Simulation summary

crystal  symmetry  method  volume [Å³ per atom]
MgLaAgSiGe  No. 20  OFR2  20.4